Task: estimate the PET-OMat-S (machine-learned potential) result for Al₄Co₄TaTi₃ (space group Pmm2).
Answer: G_Hill 45.31 GPa, polycrystalline Young's modulus (Hill) 122.9 GPa, VRH Poisson's ratio 0.356, polycrystalline longitudinal elastic wave velocity v_l 5.523 km/s, polycrystalline transverse sound velocity 2.612 km/s and Debye temperature from elastic constants 363.8 K

Q: What does MACE-MPA-0 (machine-learned potential) give for Al₆CoNiPt₂ (space group P3m1)?
A: The G_Hill is 72.92 GPa, the polycrystalline Young's modulus (Hill) is 188.8 GPa, the C11 is 230.7 GPa, the C12 is 96.67 GPa, the C13 is 114.2 GPa and the C33 is 277.2 GPa.

Q: What does PET-OMat-S (machine-learned potential) give for InNi₃Sc₄ (space group R-3m)?
A: The G_Hill is 31.43 GPa, the polycrystalline Young's modulus (Hill) is 84.83 GPa, the C11 is 139.4 GPa, the C12 is 80.63 GPa, the C13 is 63.86 GPa and the C33 is 151.2 GPa.

Q: What does PET-OMat-S (machine-learned potential) give for AgAuS₄ (space group P2/c)?
A: The G_Hill is 14.12 GPa, the polycrystalline Young's modulus (Hill) is 36.75 GPa, the VRH Poisson's ratio is 0.301, the polycrystalline longitudinal elastic wave velocity v_l is 2.995 km/s, the polycrystalline transverse sound velocity is 1.598 km/s and the Debye temperature from elastic constants is 190.6 K.